Computed values

With r²SCAN, we obtain for tetragonal MgNaAgSnS$_4$ (space group I-4, tetragonal) a calculated energy gap of 1.87 eV.